Simulation summary

When SiHCl3 adsorbed on dehydrated surface of amorphous SiO2 bearing strained, exposed Si centers and 1.4 free OH groups per square nanometer (1.45 nm² supercell) is calculated with r2SCAN+rVV10 (remark: not checked against measurements; one patch of a glass that a learned potential made; the slab has a lower form), the molecular adsorption energy (negative if bound) is -0.57 eV.

We ran r2SCAN+rVV10 on ferroelectric orthorhombic (Pca2_1) HfO2 with 3.12% uncompensated oxygen vacancies (per O site) ((001)-oriented film, -2% biaxial strain, Hf32O62 supercell) (remark: not checked against measurements) and found that its mean static permittivity (at fixed strain) is 20.0, its static permittivity normal to the film (at fixed strain) is 20.9, its mean optical permittivity is 5.08, its static permittivity along the long axis a (at fixed strain) is 17.9, its static permittivity along b (at fixed strain) is 21.1 and its static permittivity along the polar axis c (at fixed strain) is 20.9.